## AuRu2Y5 (Fmmm)
HSE06 results
density of states within about 0.4 eV of the Fermi level: 0.636 states/eV per atom

## HfZrMoN3 (P-6m2), neutral N vacancy (next to 3 Hf and 3 Zr), 48-atom cell
r2SCAN results
density of states within about 0.4 eV of the Fermi level: 0.511 states/eV per atom

## AgRh2Sc3 (P4/mmm), neutral silver vacancy, 24 atoms/cell
r²SCAN+SOC results
density of states within about 0.4 eV of the Fermi level: 0.619 states/eV per atom

## Al9Y2Sr (R-3m), barium at the strontium position, 1 in every 4 substituted
MS0 results
density of states within about 0.4 eV of the Fermi level: 0.405 states/eV per atom

## Heusler NbCo2Al (Fm-3m), Cd substituting for Co, 12.5% Cd
PBEsol results
density of states within about 0.4 eV of the Fermi level: 0.598 states/eV per atom
spin polarisation near the Fermi level: -12.79 %
net spin moment of the cell: 6.04 μB
largest spin moment on one atom: 1.028 μB

## Al6Cu3Ru (P3m1)
rSCAN results
density of states within about 0.4 eV of the Fermi level: 0.207 states/eV per atom

## In2Pt3Mg3 (P63/mcm), neutral neon in an interstitial position, 32 atoms/cell
PBEsol results
density of states within about 0.4 eV of the Fermi level: 0.340 states/eV per atom

## V3P (Pm-3n)
r²SCAN-L results
remark: doubtful: the average over energy may be far from the value at the Fermi level itself, and can even change the other way
density of states within about 0.4 eV of the Fermi level: 0.790 states/eV per atom

## In4CuAg (Cccm), lithium at the copper position, 1 in every 6 substituted
r²SCAN+rVV10 results
density of states within about 0.4 eV of the Fermi level: 0.341 states/eV per atom

## Sn3Si3C2 (Pmm2)
WC results
density of states within about 0.4 eV of the Fermi level: 0.186 states/eV per atom

## Ba2Mg3Si4 (P-1), As substituting for Si (site 2 of 4), 1 in 16
rMS-RPBEl results
density of states within about 0.4 eV of the Fermi level: 0.246 states/eV per atom

## WCo2Si2 (Fmmm)
r2SCAN results
density of states within about 0.4 eV of the Fermi level: 0.653 states/eV per atom
shear modulus (Hill average): 97.45 GPa
Young's modulus (Hill average): 258.3 GPa
Poisson's ratio (Hill average): 0.325
longitudinal speed of sound in a polycrystal: 6.192 km/s
transverse speed of sound in a polycrystal: 3.152 km/s

## Ag2Au5 (P-1), neutral gold vacancy (next to 3 Ag and 9 Au), 28 atoms/cell
PBEsol results
density of states within about 0.4 eV of the Fermi level: 0.281 states/eV per atom

## PtCo (P21/m)
BEEF-vdW results
density of states within about 0.4 eV of the Fermi level: 0.993 states/eV per atom
spin polarisation near the Fermi level: -67.80 %
largest spin moment on one atom: 1.899 μB
experimental value: PtCo (CuAuI type, P4/mmm): ordered moment = 1.6 μB (for Co, ordered)

## Y4CTe2 (P-1), boron at the carbon position, 1 in every 5 substituted
LDA results
density of states within about 0.4 eV of the Fermi level: 0.716 states/eV per atom

## Zr5Ge3N (P63/mcm), phosphorus at the nitrogen position, 1 in every 4 substituted
r2SCAN results
density of states within about 0.4 eV of the Fermi level: 0.426 states/eV per atom

## RhRu5 (C2/m)
r2SCAN results
density of states within about 0.4 eV of the Fermi level: 0.858 states/eV per atom

## Cu2HfSi2 (I4/mmm)
r²SCAN-L results
density of states within about 0.4 eV of the Fermi level: 0.275 states/eV per atom

## Sn3Ge7Si2 (P3m1), bismuth at the tin position (next to 1 Ge and 3 Sn), 1 in every 9 substituted
AM05 results
density of states within about 0.4 eV of the Fermi level: 0.232 states/eV per atom

## Sc8As3PSe4 (R-3m)
MS-PBEl results
density of states within about 0.4 eV of the Fermi level: 0.392 states/eV per atom

## RuCu3Al4 (P4/mmm), neutral Cu vacancy (site 2 of 3), 32-atom cell
HSE06 results
density of states within about 0.4 eV of the Fermi level: 0.277 states/eV per atom

## VSi2 (I4/mmm)
r2SCAN results
density of states within about 0.4 eV of the Fermi level: 0.402 states/eV per atom

## Ta2Co3Si (P63/mmc)
r2SCAN results
density of states within about 0.4 eV of the Fermi level: 0.928 states/eV per atom

## Zn4Au2Sc3 (C2/m)
r2SCAN results
density of states within about 0.4 eV of the Fermi level: 0.531 states/eV per atom

## Bi3ScBa4O12 (Im-3m), iron at the bismuth position, 1 in every 6 substituted
r2SCAN results
density of states within about 0.4 eV of the Fermi level: 0.088 states/eV per atom
spin polarisation near the Fermi level: -20.26 %
net spin moment of the cell: 4.598 μB
largest spin moment on one atom: 3.905 μB

## PdNi5Se8 (I-4m2), neutral Ni vacancy (4-fold site), 28-atom cell
OFR2 results
density of states within about 0.4 eV of the Fermi level: 0.571 states/eV per atom

## MoNbZrN3 (P-3m1), indium at the molybdenum position, 1 in every 8 substituted
r²SCAN+D3(BJ) results
density of states within about 0.4 eV of the Fermi level: 0.382 states/eV per atom

## Zn2AgZr3 (P4/mmm)
PBEsol results
density of states within about 0.4 eV of the Fermi level: 0.764 states/eV per atom

## BiP (P2/m), neutral bismuth vacancy, 32 atoms/cell
HSEsol results
density of states within about 0.4 eV of the Fermi level: 0.233 states/eV per atom

## Al9Y2Ca (R-3m), neutral yttrium on the calcium site, 48 atoms/cell
r2SCAN results
density of states within about 0.4 eV of the Fermi level: 0.437 states/eV per atom

## Pd3Sr3Si (P-1), neutral palladium vacancy (next to 2 Pd), 28 atoms/cell
r2SCAN results
density of states within about 0.4 eV of the Fermi level: 0.475 states/eV per atom

## NiMoNb3Ti (I4/mmm)
HSEsol results
density of states within about 0.4 eV of the Fermi level: 0.683 states/eV per atom